When CaRhIn2 in No. 63 is calculated with r²SCAN, the absorption of a small sphere in water (400 to 700 nm) is 22 μm²/μm³ and the absorption of a small sphere in water (700 to 1350 nm) is 5.6 μm²/μm³.